DFT results

[ωB97M-V/SMD//B3LYP-D4] intermediate in the aqueous cleavage of the Hf-O bond of Hf(OH)3-OZr(OH)3 (a cluster model of doped or mixed HfO2) by HF, 3 further explicit waters, etchant at 1 mol/L, a path on which the metal first binds the new group; at this point: with the bond whole and a new group other than water on the metal: Wiberg bond order (WBO) of the hafnium–oxygen bond to the leaving group = 0.45, net atomic charge of the hafnium centre from intrinsic atomic orbitals = 1.73 e, IAO atomic charge on the departing O atom = -0.83 e, Wiberg bond order of the new Hf–F bond = 0.61
[PBEsol] Σ5 (310)[001] symmetric tilt coincidence-site-lattice boundary in CsCl-type NiAl with Sn occupying the Al site, Γ = 1/0.78 atoms/nm² (remark: not checked against measurements): minimum segregation energy over all sites, relative to a substitutional site in bulk NiAl (negative if bound) = -0.81 eV
[r2SCAN] gallium nitride (GaN), Be_Ga-O_N, charge 0, C3v symmetry, atom: the defect's Be, with 3 N as neighbours: on-site force constant along the stiffest axis (all other atoms fixed) = 13.4 eV/Å², intermediate principal value of the onsite force-constant tensor Φii (all other atoms clamped) = 13.1 eV/Å², lowest eigenvalue of the single-atom Hessian (all other atoms frozen) = 5.70 eV/Å²
[r2SCAN ΔSCF on r2SCAN+rVV10 geometries] adsorbate-free (111) surface of CoSi2 with Si/Co/Si as its top three atomic layers, Cl atom (bonded to Zr; one of 2 alike) of intact adsorbed ZrCl4, surface coverage 0.91 nm⁻² (remark: not checked against measurements; at best metastable, as a reacted form is lower): Cl 2p3/2 binding energy plus the adsorbate-free surface's work function minus the 2p3/2 binding energy of Cl bonded to Zr in gaseous ZrCl4 = -2.64 eV, Cl 2p3/2 CLS in the initial-state approximation, relative to Cl bonded to Zr in gas-phase ZrCl4, after addition of the adsorbate-free slab's work function = -0.59 eV, screening term in ΔEB(Cl 2p3/2) relative to Zr-bound Cl in ZrCl4(g), with the adsorbate-free work function φ added to the Fermi-referenced EB = -2.05 eV
[LAK on r2SCAN geometries] amorphous InGaZnO4 (cooled at 270 K/ps), O atom (bonded to 1 In, 1 Ga and 2 Zn; 3.69 Å from the defect) at interstitial H (charge +1; as a hydroxyl; nearest metals Ga at 2.3 Å, Zn at 2.5 Å, Zn at 2.7 Å, In at 2.8 Å and In at 3.5 Å) (remark: such values missed their lab check; a learned potential made the glass; includes a lasting rearrangement of the glass): ¹⁷O quadrupole coupling constant (C_Q) = 2.69 MHz
[optB88-vdW//rev-vdW-DF2] reaction chd* → cyclo[CH2CHCHCHCHCH]* + H* on Ru(0001) precovered with 9.8 O per nm², 1.02 nm² cell, chd: 1,3-cyclohexadiene (remark: the same calculation in rev-vdW-DF2 missed its lab check on clean surfaces' barriers): coverage-induced shift of the transition-state energy from its clean-surface value, both relative to the gas phase = 1.22 eV
[r2SCAN on r2SCAN+rVV10 geometries] La in place of Al at the 180° domain wall on (21-30) in wurtzite AlN, an IDB* with a kink every 2½ cells, whose step moves those kinks, charge 0, one defect per 82 Å² of wall (remark: not checked against measurements): abs(E_domain 1 − E_domain 2) of the defect = 0.000 eV
[r2SCAN] amorphous Ga2O3, O atom (bonded to 3 Ga; 2.66 Å from the defect) at an O vacancy holding one H (charge -1; as H on metal; the missing O was bonded to 4 Ga; nearest metals Ga at 1.2 Å, Ga at 1.5 Å, Ga at 3.2 Å, Ga at 3.4 Å and Ga at 3.4 Å) (remark: such values missed their lab check; a learned potential made the glass; metals trap two of the electrons, and in HSE06 such forms are almost never as stable as charge +1): ¹⁷O quadrupole coupling constant (C_Q) = 6.20 MHz, quadrupolar asymmetry = 0.19
[HSE06 + transition-state theory with a kT/h prefactor] oxygen vacancy near the Al2SiO5/GaN(0001) interface, 0.8 Å into the amorphous Al2SiO5 from interface 1, the Ga face, (0001), of GaN against Al2SiO5, total charge +1, reaction: H in the O vacancy → the vacancy + H on a nearby anion (remark: one path at one site in one model; the products have a lower arrangement; not checked against measurements): common logarithm of the zero-point-corrected back-reaction rate in s⁻¹ at 125 °C = -0.5, common logarithm of the zero-point-corrected back-reaction rate in s⁻¹ at 400 °C = 5.2
[PBEsol + Boltzmann transport with a constant mean free path] scandium copper silicide (ScCuSi) (Pnma), r2SCAN-optimized geometry with lattice parameters b < a < c (remark: the same calculation in r2SCAN missed its lab check): low-field Hall coefficient R0 for H ∥ a at T = 295 K = 3.89 ×10⁻¹⁰ m³/C, 295 K ordinary Hall coeff. (low field, B along b, − for electrons, + for holes) = -1.75 ×10⁻¹⁰ m³/C, ordinary weak-field Hall coefficient at 295 K with the field along the c axis (negative for electron-like carriers) = 12.0 ×10⁻¹⁰ m³/C, orientation-averaged normal Hall coefficient at 295 K (low field, negative for n-type conduction) = 4.70 ×10⁻¹⁰ m³/C
[RPBE] Al diffusion along the coincidence interface of Cu(111) with C-terminated 3C-SiC(-1-1-1), matched at 13:9 surface cells, rotated by 13.9°, SiC strained by -1.4% and -1.4% (remark: the same calculation in r2SCAN missed its lab check; an idealized interface): Em of the Al–vacancy complex on Cu sites, ∥ [-101] = 0.57 eV, Em of the Al–vacancy complex on Cu sites, ∥ [1-21] = 0.57 eV
[r2SCAN+rVV10] single iron adatom on suspended monolayer TiS2 (1T polytype) without defects, at its landing site (remark: this method missed its lab check): out-of-plane distance from the centre plane of the sheet = 1.97 Å
[RPBE on rescaled r2SCAN geometries] intermetallic Al3Sc (Pm-3m), unsupported (111) film with a thickness of 4.95 nm, made, 21-atomic-layer-thick film (remark: this method missed its lab check on elements' work functions): work function Φ = 4.21 eV
[PBEsol] bcc Mo Σ5 (210)[001] symmetrical tilt grain boundary with S impurity, Γ = 1/0.89 atoms/nm² (remark: the same calculation in r2SCAN missed its lab check): min E_seg vs. substitutional solute in bulk Mo (E_seg < 0: segregation favored) = -2.45 eV
[ωB97M-V//r2SCAN+rVV10] EtSH adsorbed on amorphous SiO2 with 4.1 Si-CH3 per nm², intact molecule, surface coverage 0.69 nm^-2 (remark: not checked against measurements; one small patch, and a learned potential made the glass): Ead (negative values indicate attraction to the surface) = -0.57 eV
[rev-vdW-DF2] SiH2F on Co/Si-terminated CoSi(100): smallest bond length between Si of the adsorbate and Co of the surface = 2.25 Å, shortest Si-Si bond length at the adsorbate/surface interface = 2.77 Å, smallest bond length between H of the adsorbate and Co of the surface = 1.57 Å, internal F-Si bond length of the adsorbate = 1.63 Å, maximum Si-H bond length within the adsorbate = 1.76 Å